Computed values

At the DFT (PBEsol) level, Au<sub>3</sub>Y<sub>3</sub>Se<sub>4</sub>S<sub>2</sub> (space group R3, no. 146) (remark: doubtful: it includes the strain energy of another functional's geometry) shows an enthalpy of mixing ΔH<sub>mix</sub> from the P3m1 end members AuYS<sub>2</sub> and AuYSe<sub>2</sub> of -36.86 meV/atom.